Calculated properties

crystal  case  method  remark  result
the reaction Ir(CH2CHCH2)(CO)3* → Ir(CH2CHCH2)(CO)2* + CO* on Ir(211) precovered with 7.7 NH per nm²  1.82 nm² cell  harmonic transition-state theory on optB88-vdW//rev-vdW-DF2  the same calculation in rev-vdW-DF2 missed its lab check on clean surfaces' barriers; may be too fast, as any rise to the separated fragments isn't counted  log10 of the reactive sticking coefficient at 300 °C, neglecting site blocking by the layer 0.0
cleavage of Si2H6* into SiH3SiH2* + H* on a δ-Ni2Si(100) slab (cell axes b < a < c) terminated by Ni and pre-covered by 5.7 Cl per nm²  periodic surface cell of 1.05 square nanometres  harmonic transition-state theory on RPBE//rev-vdW-DF2  the barrier may be too high, as the path starts above the reactants' lowest state; the saddle has no imaginary mode on a rigid slab  log10 of the reactive sticking coefficient at 300 °C, neglecting site blocking by the layer -7.9
reaction HI* → H* + I* on Mo(110) precovered with 2.3 acac per nm²  1.75 nm² cell, acac: acetylacetonate  harmonic transition-state theory on RPBE//rev-vdW-DF2  the layer has a lower arrangement that the search missed; any barrier to entering the layer is left out; the saddle is mainly another motion than the bond's breaking  log10 of the reactive sticking coefficient at 300 °C, neglecting site blocking by the layer -10.1
dissociation of adsorbed HCOOH to adsorbed CHOH and O on Rh(111) with 1.3 preadsorbed acetylacetonate ligands per nm²  1.57 nm² cell, acac: acetylacetonate  harmonic transition-state theory on RPBE//rev-vdW-DF2  the barrier may be too high, as the path starts above the reactants' lowest state; any barrier to entering the layer is left out  log10 of the reactive sticking coefficient at 300 °C, neglecting site blocking by the layer -15.4
reaction SiH3N(CH3)2* → N(CH3)2* + SiH3* on Si-terminated CoSi2(111) whose surface already holds 3.6 CO per nm²  periodic surface cell of 1.12 square nanometres  harmonic transition-state theory on optB88-vdW//rev-vdW-DF2  the same calculation in rev-vdW-DF2 missed its lab check on clean surfaces' barriers; a lower path may have been missed; any barrier to entering the layer is left out; may be too fast, as any rise to the separated fragments isn't counted  log10 of the reactive sticking coefficient at 300 °C, neglecting site blocking by the layer -3.7
Si3H8* → SiH3SiH2SiH2* + H* on Cl-precovered Ni/Si-terminated NiSi(111) (6.9 Cl/nm²)  periodic surface cell of 1.16 square nanometres  harmonic transition-state theory on rev-vdW-DF2  this method missed its lab check on clean surfaces' barriers; any barrier to entering the layer is left out  log10 of the reactive sticking coefficient at 300 °C, neglecting site blocking by the layer -2.9
the reaction AlH3(N(CH3)3)* → AlH2(N(CH3)3)* + H* on Al-terminated Al3Ta(110) precovered with 7.2 CH3 per nm²  1.4 nm² cell  harmonic transition-state theory on rev-vdW-DF2  this method missed its lab check on clean surfaces' barriers; the layer has a lower arrangement that the search missed; any barrier to entering the layer is left out; only an estimate, as no saddle converged; may be too fast, as any rise to the separated fragments isn't counted  log10 of the reactive sticking coefficient at 300 °C, neglecting site blocking by the layer 0.0
SiHCl3* dissociation into SiCl3* and H* on the Si-terminated (112) surface of tetragonal MoSi2 with 6.5 preadsorbed Br atoms per nm²  periodic surface cell of 1.24 square nanometres  harmonic transition-state theory on optB88-vdW//rev-vdW-DF2  the same calculation in rev-vdW-DF2 missed its lab check on clean surfaces' barriers; the layer has a lower arrangement that the search missed; the surface itself rearranges; counts from the reactant's rearranged layer; the top may be too high, as its layer is in a higher form than the reactant's; may be too fast, as any rise to the separated fragments isn't counted  log10 of the reactive sticking coefficient at 300 °C, neglecting site blocking by the layer -14.8
decomposition of RuO4* to RuO3* + O* on Ru/Si-terminated RuSi(110) in the CsCl structure type, preloaded with 14.4 Si/nm²  periodic surface cell of 0.97 square nanometres  harmonic transition-state theory on optB88-vdW//rev-vdW-DF2  the same calculation in rev-vdW-DF2 missed its lab check on clean surfaces' barriers; the surface itself rearranges; the barrier may be far too high, as the top wasn't joined to the reactant; no saddle, as the path falls straight to the products; may be too fast, as any rise to the separated fragments isn't counted; further bonds break past the saddle  log10 of the reactive sticking probability at 300 °C 0.0
the reaction Pt(CH3)2(CO)2* → Pt(CH3)(CO)2* + CH3* on Si-terminated PtSi(011) (axes b < a < c) precovered with 15.8 Si per nm²  1.58 nm² cell  harmonic transition-state theory on RPBE//rev-vdW-DF2  the barrier may be too high, as the path starts above the reactants' lowest state; the surface itself rearranges; the search may have missed a lower arrangement of the layer; may be too fast, as any rise to the separated fragments isn't counted  log10 of the reactive sticking probability at 300 °C -13.3
reaction Al(CH3)2Cl* → Al(CH3)2* + Cl* on Al/Ni-terminated NiAl(110) precovered with 3.0 (EtCp) per nm²  periodic surface cell of 1.64 square nanometres  harmonic transition-state theory on RPBE//rev-vdW-DF2  getting through the layer probably has a higher barrier; may be too fast, as any rise to the separated fragments isn't counted  log10 of the reactive sticking coefficient at 300 °C, neglecting site blocking by the layer -19.9
reaction HCl* → Cl* + H* on Al/Rh-terminated RhAl(110) precovered with 8.9 O per nm²  periodic surface cell of 1.01 square nanometres  harmonic transition-state theory on RPBE//rev-vdW-DF2  the saddle has no imaginary mode on a rigid slab; the surface itself rearranges; may include a further rebuilding of the surface; any barrier to entering the layer is left out  log10 of the reactive sticking coefficient at 300 °C, neglecting site blocking by the layer -4.1
decomposition of HF* to F* and H* on the (10-12) surface of NbSi2, Si-terminated and precovered with 16.3 F per nm²  periodic surface cell of 1.53 square nanometres  harmonic transition-state theory on r2SCAN+rVV10//rev-vdW-DF2  the same calculation in rev-vdW-DF2 missed its lab check on clean surfaces' barriers; the layer has a lower arrangement that the search missed; the barrier may be too high, as the path starts above the reactants' lowest state; the surface itself rearranges; the layer rearranges into a higher form than its reference, and a lower one may exist; may include a further rebuilding of the surface  log10 of the reactive sticking coefficient at 300 °C, neglecting site blocking by the layer -10.4
the reaction SiH3CH3* → SiH2CH3* + H* on Si-terminated tetragonal WSi2(112) precovered with 8.0 Cl per nm²  1.24 nm² cell  harmonic transition-state theory on rev-vdW-DF2  this method missed its lab check on clean surfaces' barriers; the layer has a lower arrangement that the search missed; the surface itself rearranges; counts from the reactant's rearranged layer; the top may be too high, as its layer is in a higher form than the reactant's; may include a further rebuilding of the surface  log10 of the reactive sticking coefficient at 300 °C, neglecting site blocking by the layer -17.2
reaction AlH3(N(CH3)3)* → AlH2(N(CH3)3)* + H* on Al-terminated Al3Ti(110) precovered with 7.1 Br per nm²  periodic surface cell of 1.4 square nanometres  harmonic transition-state theory on rev-vdW-DF2  this method missed its lab check on clean surfaces' barriers; the layer has a lower arrangement that the search missed; the surface itself rearranges; the layer rearranges into a higher form than its reference, and a lower one may exist; the search may have missed a lower arrangement of the layer; may include a further rebuilding of the surface; may be too fast, as any rise to the separated fragments isn't counted  log10 of the reactive sticking coefficient at 300 °C, neglecting site blocking by the layer 0.0
reaction Ru(acac)2(CO)2* → Ru(CH3C(O)CC(CH3)O)(acac)(CO)2* + H* on Al-terminated RuAl(100) precovered with 14.9 Al per nm²  1.61 nm² cell, acac: acetylacetonate  harmonic transition-state theory on r2SCAN+rVV10//rev-vdW-DF2  the same calculation in rev-vdW-DF2 missed its lab check on clean surfaces' barriers; the layer is metastable; may be too fast, as any rise to the separated fragments isn't counted  log10 of the reactive sticking probability at 300 °C -4.2
the reaction SiH2Cl2* → SiH2Cl* + Cl* on Si-terminated TaSi2(10-12) precovered with 7.9 CH3 per nm²  1.53 nm² cell  harmonic transition-state theory on RPBE//rev-vdW-DF2  the layer has a lower arrangement that the search missed; the surface itself rearranges; the layer rearranges into a higher form than its reference, and a lower one may exist; the barrier may be far too high, as the top wasn't joined to the reactant; no saddle, as the path falls straight to the products; further bonds break past the saddle  log10 of the reactive sticking coefficient at 300 °C, neglecting site blocking by the layer -36.4
cleavage of SiH4* into SiH3* and H* on the (100) face of Co/Si-terminated CoSi predosed with 2.6 acac per square nanometre  1.56 nm² cell, acac: acetylacetonate  harmonic transition-state theory on optB88-vdW//rev-vdW-DF2  the same calculation in rev-vdW-DF2 missed its lab check on clean surfaces' barriers; the barrier may be too high, as the path starts above the reactants' lowest state; any barrier to entering the layer is left out  log10 of the reactive sticking coefficient at 300 °C, neglecting site blocking by the layer -0.6
reaction Cu(P(CH3)3)(acac)* → Cu(acac)* + P(CH3)3* on Al-terminated θ-CuAl2(001) precovered with 2.7 CH3CH(CH2)CH3 per nm²  1.83 nm² cell, acac: acetylacetonate  harmonic transition-state theory on r2SCAN+rVV10//rev-vdW-DF2  the same calculation in rev-vdW-DF2 missed its lab check on clean surfaces' barriers; the saddle has no imaginary mode on a rigid slab; the surface itself rearranges; the search may have missed a lower arrangement of the layer; may be too fast, as any rise to the separated fragments isn't counted; further bonds break past the saddle  log10 of the reactive sticking coefficient at 300 °C, neglecting site blocking by the layer 0.0
reaction Ru(CH3)Cp(CO)2* → Ru(CH3)Cp(CO)* + CO* on Ru(0001) precovered with 10.1 O per nm²  periodic surface cell of 1.59 square nanometres  harmonic transition-state theory on RPBE//rev-vdW-DF2  may be too fast, as any rise to the separated fragments isn't counted  log10 of the reactive sticking coefficient at 300 °C, neglecting site blocking by the layer -21.9
Si3H8* → SiH3SiH2* + SiH3* on Cl-precovered, Si-terminated NiSi2(111) (8.7 Cl/nm²)  periodic surface cell of 1.15 square nanometres  harmonic transition-state theory on RPBE//rev-vdW-DF2  the surface itself rearranges; no saddle, and the path may rise further  log10 of the reactive sticking coefficient at 300 °C, neglecting site blocking by the layer -35.6
reaction Sc(Me-amd)Cp2* → Sc(CH3NC(CH3)NCH2)Cp2* + H* on Al/Sc-terminated Al3Sc(111) precovered with 2.5 CH3CH(CH2)CH3 per nm²  2.03 nm² cell, Me-amd: N,N'-dimethylacetamidinate  harmonic transition-state theory on rev-vdW-DF2  this method missed its lab check on clean surfaces' barriers; any barrier to entering the layer is left out; may be too fast, as any rise to the separated fragments isn't counted  log10 of the reactive sticking coefficient at 300 °C, neglecting site blocking by the layer -5.9
the reaction Rh(CH2CHCH2)(CO)2* → Rh(CH2CHCH)(CO)2* + H* on Si-terminated MnP-type RhSi(011) (axes b < a < c) precovered with 3.8 N(CH3)2 per nm²  1.58 nm² cell  harmonic transition-state theory on RPBE//rev-vdW-DF2  may be too fast, as any rise to the separated fragments isn't counted  log10 of the reactive sticking coefficient at 300 °C, neglecting site blocking by the layer -30.5